Calculated properties

[SevenNet-0 (machine-learned potential)] S5 Se3 Sn3 V1 (Cm): shear modulus (Hill average) = 14.83 GPa, Young's modulus (Hill average) = 38.27 GPa, Poisson's ratio (Hill average) = 0.290, longitudinal speed of sound in a polycrystal = 3.327 km/s, transverse speed of sound in a polycrystal = 1.809 km/s, elastic Debye temperature = 206.7 K
[r2SCAN] Ag1 Sb1 Te1 (Pnma): volume = 33.3 Å³/atom